[r2SCAN] Y3GaAlSb5 (R3m): average electron effective mass = 0.07 m₀
[LDA] PbZn3SSe3 (Pmm2): average electron effective mass = 0.27 m₀
[r2SCAN] NiZrF6 (R-3) (remark: doubtful): average electron effective mass = 1.79 m₀
[vdW-DF-cx] Ag2InBS4 (I-4): average electron effective mass = 0.18 m₀
[vdW-DF3-opt2] Ca4SiGeO8 (F222): average electron effective mass = 0.44 m₀
[r2SCAN+SOC] Hg3AsClI2 (Pm): average electron effective mass = 0.10 m₀
[PBEsol] PbCd3Se4 (I-42m): average electron effective mass = 0.57 m₀
[N12] Rb6OTe2 (Fm-3m): average electron effective mass = 0.25 m₀
[AM05] Ga2AlP2As (Imm2) (remark: doubtful): average electron effective mass = 0.37 m₀
[r2SCAN] Sc2InAl3N6 (Pm): average electron effective mass = 0.46 m₀
[PBEsol] MgPb2Se3 (P-3m1), +1.2% biaxial strain in the (0001) plane: average electron effective mass = 0.13 m₀
[PBEsol] RbY2TlS4 (P-6m2): average electron effective mass = 0.77 m₀
[r2SCAN+D4] Mg3Te2S (Cc): average electron effective mass = 0.22 m₀
[r2SCAN] CuCdGaTe3 (Cm): average electron effective mass = 0.06 m₀
[PBEsol] Cs2K2BeBi2 (R-3m): average electron effective mass = 0.22 m₀
[r2SCAN] BiAlF6 (R-3): average electron effective mass = 0.97 m₀
[r2SCAN+rVV10] Cu2TeI2Br4 (P-1) (remark: doubtful): average electron effective mass = 0.66 m₀
[rev-vdW-DF2] BaSn2Te3 (P-3m1): average electron effective mass = 0.18 m₀
[PBEsol] CsKBaMnBr6 (P3m1): average electron effective mass = 1.88 m₀
[TM] CsZnP (P63/mmc): average electron effective mass = 0.35 m₀
[PBEsol] Cs2LiIrBr6 (P-3m1): average electron effective mass = 1.08 m₀
[MS0] HgMg3Te2Se2 (Cmm2): average electron effective mass = 0.16 m₀
[r2SCAN+SOC] SrPbF6 (Fm-3m): average electron effective mass = 0.99 m₀
[PBEsol] GaAl4P5 (Imm2) (remark: doubtful): average electron effective mass = 0.32 m₀